Simulation summary

With r2SCAN, we obtain for the LiCd2InSe4 (100) surface (Pmn2_1) a surface energy per unit area of 0.4 J/m^2. Calculations on the Cu7Au3 (310) surface (C2/m) with r2SCAN yield a surface energy per unit area of 1.4 J/m^2. Calculations on the CdZnGe2Sb4 (110) surface (I-4) with r2SCAN yield a surface energy per unit area of 0.5 J/m^2. With r2SCAN, we obtain for the Sr8Ga8O19 (100) surface (Cm) a surface energy per unit area of 1.1 J/m^2. Calculations on the YCuIn (10-11) surface (P-62m) with r2SCAN yield a surface energy per unit area of 1.3 J/m^2. With r2SCAN, we obtain for the Y16Al15TiO48 (01-1) surface (P-1) a surface energy per unit area of 1.7 J/m^2. Calculations on the FePtSb4 (010) surface (P2_1/c) with r2SCAN yield a surface energy per unit area of 0.9 J/m^2. With r2SCAN, we obtain for the Mg2CdWO6 (10-17) surface (R3) a surface energy per unit area of 1.0 J/m^2. Calculations on a (010)-oriented surface of NaCa2Ge3O8(OH) (P-1) with r2SCAN yield a surface energy per unit area of 0.7 J/m^2. With r²SCAN+rVV10, we obtain for the ZnIn2SnO6 (01-12) surface (R3) a surface energy per unit area of 1.6 J/m^2. Calculations on the Zr4Ir2N (331) surface (Fd-3m) with r2SCAN yield a surface energy per unit area of 2.2 J/m^2. With r2SCAN, we obtain for the (110) surface of CaAg16Cd7Si8S32 (Cm) a surface energy per unit area of 0.3 J/m^2. Calculations on the BaAl2Si2 (20-21) surface (P-3m1) with r2SCAN yield a surface energy per unit area of 0.7 J/m^2. With r2SCAN, we obtain for the PmAu5 (210) surface (F-43m) a surface energy per unit area of 1.0 J/m^2. Calculations on the (110) surface of Mg2PN3 (Cmc21) with r²SCAN+rVV10 yield a surface energy per unit area of 2.1 J/m^2. Calculations on the Sc8As4Se3 (20-1) surface (C2/m) with r²SCAN+rVV10 yield a surface energy per unit area of 0.8 J/m^2. With r2SCAN, we obtain for the ZrNi3Si2 (100) surface (C2/m) (spin-unpolarized) a surface energy per unit area of 2.1 J/m^2. Calculations on the LaNbN2 (014) surface (Pnma) with r2SCAN yield a surface energy per unit area of 1.6 J/m^2. With r2SCAN, we obtain for the Na3Mo2N5 (110) surface (I4_1) (remark: perhaps lowered by a distortion) a surface energy per unit area of 1.0 J/m^2. Calculations on a (112)-oriented surface of K3VO4 (tripotassium vanadate) (I-42m) with r2SCAN yield a surface energy per unit area of 0.3 J/m^2. Calculations on the Th5Ge4Se (001) surface (Immm) with r²SCAN+rVV10 yield a surface energy per unit area of 1.3 J/m^2. Calculations on a (210)-oriented surface of LaLuO3 (lanthanum lutetium oxide) (Pnma) with r2SCAN yield a surface energy per unit area of 1.4 J/m^2. Calculations on a (100)-oriented surface of HgIn2S4 (mercury indium sulfide) (Fd-3m) with r²SCAN+rVV10 (remark: may be polar) yield a surface energy per unit area of 0.7 J/m^2. Calculations on the Fe5Si (01-11) surface (P-3m1) with r2SCAN yield a surface energy per unit area of 2.4 J/m^2.